* neptunium dodecaboride (NpB12) in Fm-3m, cubic: DFT-r2SCAN largest atom-resolved magnetic moment 3.06 μ_B, magnetization 0.40 T, modulus of the electron spin polarization P(EF) 57 %
* B8CoV in Fdd2, orthorhombic: DFT-r2SCAN largest atom-resolved magnetic moment 0.52 μ_B, magnetization 0.09 T, modulus of the electron spin polarization P(EF) 13 %, lowest energy among non-FM spin configurations, referenced to FM 15 meV per magnetic atom
* EuAsO4 in I41/a: r²SCAN+rVV10 (remark: the magnetic order is undecided) largest atom-resolved magnetic moment 5.96 μ_B, magnetization 0.00 T, lowest energy among non-FM spin configurations, referenced to FM 0.0 meV per magnetic atom
* FeOCl·H2O in P21: r²SCAN+rVV10 largest atom-resolved magnetic moment 3.50 μ_B, magnetization 0.00 T, lowest energy among non-FM spin configurations, referenced to FM -301.1 meV per magnetic atom